Simulation summary

Within ωB97M-V/SMD//B3LYP-D4 with no outer waters, the aqueous conversion of [Y(HO2)3(H2O)3] (roughly capped square antiprismatic, singlet, ligand bound by 3 O and 3 OH, protonated at coordinated O ×3) to [Y(HO2)3(H2O)3] (dodecahedral, singlet, ligand bound by 3 O and 2 OH, protonated at O and coordinated O ×2) (ligand, in any protonation state: peroxide) (remark: not checked against measurements) is found to have a standard Gibbs free energy change at 25 °C of 15.5 kJ/mol.

the aqueous conversion of [ZrF3(OH)(H2O)4] (dodecahedral, singlet) to [ZrF3(OH)(H2O)2] (octahedral, singlet) (liquid water as the balancing species) was studied in ωB97M-V/SMD//B3LYP-D4 with 12 explicit outer waters and a learned potential's vibrations (remark: not checked against measurements; unsure by about 10 kJ/mol), where its standard Gibbs free energy change at 25 °C equals 1.0 kJ/mol.

Within ωB97M-V/SMD//B3LYP-D4 with 12 explicit outer waters and a learned potential's vibrations, the aqueous conversion of [In(C3H4N2)(OH)(H2O)4]²⁺ (octahedral, singlet, ligand bound by 1 ring N, protonated at ring N) to [In(C3H4N2)(OH)(H2O)5]²⁺ (pentagonal bipyramidal, singlet, ligand bound by 1 ring N, protonated at ring N) (balanced by liquid water; ligand, in any protonation state: imidazole) (remark: not checked against measurements; unsure by about 10 kJ/mol) is found to have a standard Gibbs free energy change at 25 °C of 16.0 kJ/mol.

the aqueous conversion of [Cu(C4H5O6)(H2O)5]⁺ (octahedral, doublet, ligand bound by 1 carboxyl O, protonated at alcohol O ×2 and carboxyl O) to [Cu(C4H5O6)(H2O)3]⁺ (octahedral, doublet, ligand bound by 2 alcohol OH and 1 carboxyl O, protonated at carboxyl O and coordinated alcohol O ×2) (balanced by liquid water; ligand, in any protonation state: L-tartrate) was studied in LC-ωPBE-D3(BJ)/SMD//B3LYP-D4 with no outer waters (remark: not checked against measurements), where its standard Gibbs free energy change at 25 °C equals -4.0 kJ/mol.

the aqueous conversion of [Ni(HO2)2(H2O)4] (octahedral, triplet, ligand bound by 2 O, protonated at O ×2) to [Ni(HO2)2(H2O)3] (square pyramidal, triplet, ligand bound by 2 O, protonated at O ×2) (balanced by liquid water; ligand, in any protonation state: peroxide) was studied in ωB97M-V/SMD//B3LYP-D4 with no outer waters (remark: not checked against measurements), where its standard Gibbs free energy change at 25 °C equals 9.4 kJ/mol.

the aqueous conversion of [Sb(HPO4)(OH)2(H2O)]⁻ (seesaw, singlet, ligand bound by 1 phosphoryl O, protonated at phosphoryl O) to [Sb(H2PO4)(OH)3]⁻ (seesaw, singlet, ligand bound by 1 phosphoryl O, protonated at phosphoryl O ×2) (balanced by liquid water; ligand, in any protonation state: phosphate) was studied in r²SCAN-D4/SMD//B3LYP-D4 with no outer waters (remark: not checked against measurements), where its standard Gibbs free energy change at 25 °C equals -4.0 kJ/mol.

the aqueous conversion of [Cu(CHN4)(H2O)4]⁺ (square pyramidal, doublet, ligand bound by 1 ring N) to [Cu(CHN4)(H2O)3]⁺ (square planar, doublet, ligand bound by 1 ring N) (balanced by liquid water; ligand, in any protonation state: tetrazolate) was studied in PBE0-D3(BJ)/SMD//B3LYP-D4 with no outer waters (remark: not checked against measurements), where its standard Gibbs free energy change at 25 °C equals 11.9 kJ/mol.

Within ωB97M-V/SMD//B3LYP-D4 with no outer waters, the aqueous conversion of [TiOCl3(H2O)2]⁻ (distorted octahedral, singlet) to [TiOCl3]⁻ (tetrahedral, singlet) (liquid water as the balancing species) (remark: not checked against measurements) is found to have a standard Gibbs free energy change at 25 °C of 6.7 kJ/mol.

the aqueous conversion of [Cu(C7H5O2)(H2O)5]⁺ (octahedral, doublet, ligand bound by 1 carboxyl O) to [Cu(C7H5O2)(H2O)3]⁺ (square pyramidal, doublet, ligand bound by 2 carboxyl O) (balanced by liquid water; ligand, in any protonation state: benzoate) was studied in LC-ωPBE-D3(BJ)/SMD//B3LYP-D4 with no outer waters (remark: not checked against measurements), where its standard Gibbs free energy change at 25 °C equals -2.9 kJ/mol.

the aqueous conversion of [Co(NH3)5(H2O)]²⁺ (octahedral, quartet) to [Co(NH3)5]²⁺ (trigonal bipyramidal, quartet) (liquid water as the balancing species) was studied in r²SCAN-D4/SMD//B3LYP-D4 with no outer waters (remark: not checked against measurements), where its standard Gibbs free energy change at 25 °C equals 10.1 kJ/mol.

the aqueous conversion of [SiO(C2H5O2)(OH)2]⁻ (tetrahedral, singlet, ligand bound by 1 alcohol O, protonated at alcohol O) to [Si(C2H5O2)(OH)4]⁻ (trigonal bipyramidal, singlet, ligand bound by 1 alcohol O, protonated at alcohol O) (balanced by liquid water; ligand, in any protonation state: ethylene glycol) was studied in r²SCAN-D4/SMD//B3LYP-D4 with no outer waters (remark: not checked against measurements), where its standard Gibbs free energy change at 25 °C equals 22.6 kJ/mol.

the aqueous conversion of [HfF(H2O)7]³⁺ (dodecahedral, singlet) to [HfF(H2O)8]³⁺ (tricapped trigonal prismatic, singlet) (liquid water as the balancing species) was studied in LC-ωPBE-D3(BJ)/SMD//B3LYP-D4 with no outer waters (remark: not checked against measurements), where its standard Gibbs free energy change at 25 °C equals 31.3 kJ/mol.